Computed values

compound & symmetry & functional & remark & ΔE$_{mix}$ vs. P4/mmm Hf$_{2}$TiRu and P4/mmm Hf$_{2}$TiOs [meV atom⁻¹] \\
\hline
Hf$_{4}$Ti$_{2}$OsRu & #123 & DFT (LDA) & doubtful: it includes the strain energy of another functional's geometry & -1.509 \\